Q: What does DFT-HSE06 give for Pd(Te) (q = 0) in tetragonal MgPd₅Te (magnesium palladium telluride) in P4/mmm, No. 123 (28-atom cell, μi = μi(pure element)) (remark: doubtful: it includes the strain energy of another functional's geometry)?
A: The defect formation enthalpy ΔHf is 3.18 eV.

Q: What does MS1 give for V(Ra) (q = 0) in cubic Ra₂FeTaO₆ (radium iron tantalum oxide) in Fm3̄m, No. 225 (40-atom supercell) (remark: not the ground state)?
A: The M_tot per cell is 18 μB and the highest spin moment of any atom is 3.838 μB.

Task: estimate the SG4 result for Hf(Nb) (site 2 of 2) in rhombohedral Ta₂Nb₂TiC₅ (tantalum niobium titanium carbide) in R3m, No. 160 (site fraction 1/8).
Answer: DOS near EF (about ±0.4 eV) 0.322 states/eV per atom

Task: estimate the DFT-PBEsol result for Si2As2O in Cmc21.
Answer: formation enthalpy -0.69 eV/atom

Q: What does TM give for a neutral Sn vacancy in HfSn2GeO8 in Cmmm (24-atom cell)?
A: The M_tot per cell is 4.001 μB and the highest spin moment of any atom is 0.641 μB.

Task: estimate the DFT-PBEsol result for Co4Se5S3 in R3.
Answer: DOS near EF (about ±0.4 eV) 0.722 states/eV per atom and mixing energy relative to CoS₂ and CoSe₂ in the Pa3̄ structure 17.93 meV/atom

Task: estimate the MACE-MPA-0+D3(BJ) (machine-learned potential) result for In(Hf) in monoclinic Hf₂ZrTiSe₈ (hafnium zirconium titanium selenide) in C2/m, No. 12 (site fraction 1/8).
Answer: ΔE_sub 3.55 eV

Q: What does DFT-HSE06 give for the (101) surface plane of tetragonal V₈Cr intermetallic in I4/mmm, No. 139 (slab thickness = 8.4 Å) (remark: doubtful: it includes the strain energy of another functional's geometry)?
A: The surface formation energy is 2.79 J m⁻².